Calculated properties

| crystal | symmetry | case | functional | remark | result |
|---|---|---|---|---|---|
| Pb2HfTiO6 | P4mm | - | MS2 | doubtful: it includes the strain energy of another functional's geometry | formation energy from the elements -2.4 eV per atom |
| Mn3CuAs2 | P4mm | +3.6% uniaxial strain along [110], other dimensions held | GGA-PBEsol | - | mean nearest-neighbor separation 2.430 Å; shortest bond length from As to its first coordination sphere 2.422 Å; maximum first-shell bond length around arsenic 2.711 Å |